- IGZO (InGaZnO₄) [P2/m], silicon on the gallium site adjacent to an oxygen self-interstitial, Ga and Zn ordered in rows, charge 0, spin 1/2, about C1 symmetry, nucleus: Zn with 5 O at 2.00 to 2.28 Å, 2.36 Å from the atom with the most spin: DD-PBE0 on HSE06 geometries (remark: this charge is never the stable one; the isotropic part lacks core polarization) isotropic ⁶⁷Zn hyperfine coupling a -9.50 MHz, axial ⁶⁷Zn hyperfine coupling b (A∥ = a + 2b) 1.57 MHz
- diamond cubic Si [Fd-3m], Zn on Si's site next to Zn on Si's site, charge -1, spin 1/2, about C2h symmetry, nucleus: Zn with 3 Si at 2.33 to 2.38 Å and 1 Zn at 2.87 Å, part of the defect, 2.38 Å from the atom with the most spin, mean of 2 alike: PBEsol on HSE06 geometries (remark: probably depends on the cell's size; the isotropic part lacks core polarization) isotropic ⁶⁷Zn hyperfine coupling a -4.86 MHz, axial ⁶⁷Zn hyperfine coupling b (A∥ = a + 2b) 4.82 MHz
- zinc(II) oxide (ZnO), fluorine on the oxygen site adjacent to nitrogen on the oxygen site, charge +1, spin 1/2, about Cs symmetry, nucleus: Zn with 3 O at 1.95 to 1.97 Å and 1 N at 2.03 Å, 2.03 Å from the atom with the most spin, mean of 2 alike: r2SCAN on HSE06 geometries (remark: the isotropic part lacks core polarization) isotropic ⁶⁷Zn hyperfine coupling a -10.0 MHz, axial ⁶⁷Zn hyperfine coupling b (A∥ = a + 2b) 8.15 MHz